DFT results

- GaInO4Zn (P2/m, #10), Li_{Zn}–Si_{Ga} complex, Ga and Zn ordered in rows, charge +1, spin 1/2, about C1 symmetry, nucleus: Si with 4 O at 1.64 to 1.68 Å, part of the defect, 5.08 Å from the atom with the most spin: r2SCAN on HSE06 geometries (remark: the isotropic part lacks core polarization) A_iso(²⁹Si) 0.08 MHz, A_dip(²⁹Si) (A∥ = A_iso + 2A_dip) -0.09 MHz
- gaseous MoO(NMe2)2, name: bis(dimethylamido)oxomolybdenum: ωB97M-V//ωB97X-D3(BJ) Mo 4d contribution to the orbital occupied by the extra electron at the optimized anion geometry 68 %, Mo 5s contribution to the orbital occupied by the extra electron at the optimized anion geometry 25 %, rms radius of the added electron's orbital at the anion equilibrium geometry 1.7 Å
- CuAu-type As2GaIn, Vac_{As}–Vac_{In} complex, ordered alloy, lowest-energy configuration for each charge state: DFT-HSE06 (remark: it may have changed its form; not checked against measurements) defect level E(+1/0) − E_v, (001) biaxial strain of +2% 0.136 eV
- dissociation of an isolated ScHCl2 molecule into ScCl2 and H⁻ upon capture of a free electron: PBE0-D3(BJ)//ωB97X-D3(BJ) (remark: not checked against measurements) thermodynamic threshold (T = 0 K) 2.36 eV
- CHCC/Mo(321): r2SCAN+rVV10//rev-vdW-DF2 (remark: the same calculation in rev-vdW-DF2 missed its lab check) formation energy relative to CH4(g) and H2(g) 2.59 eV
- rutile GeO2 (P42/mnm), Zn on Ge's site: DD-RSH-CAM (remark: a charge may not be stable) FWHM at 300 K of the luminescence from electron capture by a centre of charge -1 0.61 eV
- bare Ru(0001), HfI4 adsorbed on a full inhibitor layer of acetic acid (bound by AcOH → C2H3O2* + ½ H2; 7.6 per nm²), 1.57 nm² cell: r2SCAN+rVV10 (remark: not checked against measurements) adsorption energy for molecular (undissociated) adsorption, negative if favourable -0.48 eV
- wurtzite AlN co-doped with Ga (8.33% of cation sites) and Gd (8.33% of cation sites), 0 GPa, Al40Ga4Gd4N48 quasirandom supercell, single configuration, one polar domain: r2SCAN+rVV10 clamped-ion term e33^(0) -0.53 C/m², e33 (internal-strain contribution) 2.01 C/m², clamped-ion elastic constant C33 438 GPa
- BSc3Tl (Pm-3m, #221), r²SCAN geometry: LAK average Fermi velocity 3.24 ×10⁵ m/s
- an isolated pair of neutral Mg and Cr atoms, lowest electronic state found, classical scattering by the repulsive part of the potential, Cr striking Mg at rest, by laboratory energy: scalar-relativistic r2SCAN (remark: not checked against measurements) S_n at 314 eV 411 eV Å², S_n at 942 eV 672 eV Å², S_n at 3139 eV 1000 eV Å², S_n at 9418 eV 1370 eV Å²
- GaLaZn (P63/mmc, #194), r²SCAN geometry: PBEsol + Boltzmann transport with a constant mean free path (remark: the same calculation in r2SCAN missed its lab check; the mean Hall coefficient's sign depends on the scattering that is assumed) ordinary Hall coefficient R_0 at 295 K in a weak field parallel to a (negative for electron-like carriers) 2.65 ×10⁻¹⁰ m³/C, low-field ordinary R_H (295 K, H ∥ c) -0.868 ×10⁻¹⁰ m³/C, orientation-averaged normal Hall coefficient at 295 K (low field, negative for n-type conduction) 1.48 ×10⁻¹⁰ m³/C
- alpha-quartz O2Si, Be_{Si} defect, charge -1, spin 1/2, about C1 symmetry, nucleus: O with 2 Si at 1.62 Å, 2.66 Å from the atom with the most spin: PBEsol on HSE06 geometries isotropic hyperfine parameter a for ¹⁷O -8.50 MHz, A_dip(¹⁷O) (A∥ = A_iso + 2A_dip) -2.55 MHz, ¹⁷O NQCC -5.23 MHz, spin density integrated over the atom's Voronoi cell 0.016 electrons
- a single Cu adatom at an A step (with a square microfacet) of Rh(111): transition-state theory on PBEsol (remark: the same calculation in r2SCAN+rVV10 missed its lab check on barriers) per-path rate constant for adatom hopping on the terrace at 25 °C 2e+10 s⁻¹, per-path rate constant for adatom hopping on the terrace at 100 °C 5e+10 s⁻¹
- free-standing ZrO2 slab (parent phase: antipolar orthorhombic Pbca, orientation: (210), cation layers: 7), indexing cell: 10.1 × 5.3 × 5.1 Å, adsorbates: none: one-shot HSE06 on r2SCAN+rVV10 orbitals and geometries (remark: not checked against measurements; the k-mesh can miss a band edge) depth of the valence band maximum below the higher of the two surface vacuum levels 6.34 eV, surface ionization potential on the side where the vacuum level lies lower 6.21 eV, electron affinity (EA) at the higher-vacuum-level face 1.55 eV, electron affinity of the surface with the lower vacuum level 1.43 eV, calculated energy band gap (counting any surface states) 4.79 eV
- baddeleyite-type HfO2, C_{O} defect, O site in a shell of 3 Hf, mean radius 2.08 Å, charge states +3 and +2 with net moments of 1 μB and 0 μB respectively: DFT-r2SCAN (remark: it has rearranged away from the named sites; one charge is never the lowest (negative U); the spin is unsure; such energies were too low in their lab check) vertical emission energy for radiative electron capture at charge state +3 1.30 eV, E_opt (vertical), electron photoionization to the conduction band from charge +2 3.48 eV
- the aqueous cleavage of the Si-N bond of Si(OH)-NH at a corner of the cage Si4(NH)6, whose other corners bear H (a cluster model of silicon nitride) by water, 3 further explicit waters, in pure water, direct path with no adduct: r2SCAN-D4/SMD//B3LYP-D4 (remark: this method missed its lab check; ωB97M-V's Si-N barriers are far below those from measured etch rates) maximum Gibbs energy rise from the reactants or any minimum to a later transition state at 25 °C 48.6 kJ mol⁻¹, common logarithm of the transition-state theory (TST) rate per bond per second in pure water at 25 °C 4.3